LDA on r²SCAN+rVV10 geometries run on (010) 180° domain wall in orthorhombic Pca21 Hf₀.₇₅Zr₀.₂₅O₂, with the tetragonal pattern kept and the polar layers in register, cations ordered with one Zr in each 12-atom cell (remark: not checked against measurements; may be far too low, as this method favours a form midway through the step) finished: barrier to translate the whole wall by one step with each O remaining in its original cation tetrahedron = 46.1 mJ/m²